Simulation summary

Within DFT (r2SCAN), BeP2Si2 (space group #141) is found to have a net magnetic moment of 0.0 μB/atom. Within DFT (r2SCAN), B4NbZr (space group #191) is found to have a net magnetic moment of 0.0 μB/atom. Within r2SCAN+rVV10, AcSn2Br7 (space group P21) is found to have a net magnetic moment of 0.0 μB/atom. KFe2Cr2Se5 (space group R3m) was studied in DFT (r2SCAN), where its net magnetic moment equals 0.0 μB/atom. BaTm2O4 (space group P21/m) was studied in DFT-PBE (remark: 4f moments left out), where its net magnetic moment equals 0.0 μB/atom. Cu2O4Zn (space group #227) was studied in r2SCAN+rVV10, where its net magnetic moment equals 0.6 μB/atom. LiN2Nb (space group #11) was studied in r2SCAN+rVV10, where its net magnetic moment equals 0.0 μB/atom. SeTi (space group #62) was studied in DFT-PBE, where its net magnetic moment equals 0.0 μB/atom. Eu6FNPb2 (space group #225) was studied in DFT (r2SCAN), where its net magnetic moment equals 4.2 μB/atom. Sr2Mn2O5 (space group Ima2) was studied in r2SCAN+U, where its net magnetic moment equals 0.0 μB/atom. Within DFT (r2SCAN), Mo2ZnN (space group P-3m1) is found to have a net magnetic moment of 0.0 μB/atom. Ag2BiTaO6 (space group R-3) was studied in DFT (r2SCAN), where its net magnetic moment equals 0.0 μB/atom. layered perovskite K2La2O10Ti3 was studied in r2SCAN+rVV10, where its net magnetic moment equals 0.0 μB/atom. Within DFT (r2SCAN), CdCu4Zr3 (space group #123) is found to have a net magnetic moment of 0.0 μB/atom. Zr3Ni2Al9Si2 (space group I4/mmm) was studied in DFT (r2SCAN), where its net magnetic moment equals 0.0 μB/atom. Within r2SCAN+U, Ca2CdO6W (space group #163) is found to have a net magnetic moment of 0.0 μB/atom. FOSb (space group #13) was studied in DFT-PBE, where its net magnetic moment equals 0.0 μB/atom. Cl3GeRb (space group #11) was studied in HSEsol, where its net magnetic moment equals 0.0 μB/atom. AuLaTe (space group #62) was studied in DFT (r2SCAN), where its net magnetic moment equals 0.0 μB/atom. Within DFT-PBE, B2BeCMg (space group #62) is found to have a net magnetic moment of 0.0 μB/atom. Within r2SCAN+D4, AlBr8Nb (space group #63) is found to have a net magnetic moment of 0.0 μB/atom. Cs2SrF4 (space group I4/mmm) was studied in DFT (r2SCAN), where its net magnetic moment equals 0.0 μB/atom. AsHgO3 (space group #162) was studied in DFT (r2SCAN), where its net magnetic moment equals 0.0 μB/atom. Within DFT-PBEsol, Ca2WPN5 (space group P2) is found to have a net magnetic moment of 0.0 μB/atom.